Calculations on a free-standing (001) slab of polar orthorhombic (Pca21) HfO2 with 3 cation layers (polarization along c, 1 OH⁻ adsorbed on the positive surface and 1 H⁺ on the negative surface per 26 Å² cell) with r2SCAN+rVV10 (remark: not checked against measurements) yield a surface energy (mean of both faces, relative to the crystal and free H2O at 0 K) of 1.5 J/m^2, an excess energy over the bulk monoclinic (P21/c) polymorph and free H2O molecules at 0 K of 888.9 meV per cation, a bulk energy of the parent phase with respect to monoclinic P21/c bulk of 44.8 meV per cation and an energy of reaction of the pristine film with H2O, per charge pair formed on its faces (negative if exothermic) of -3.745 eV.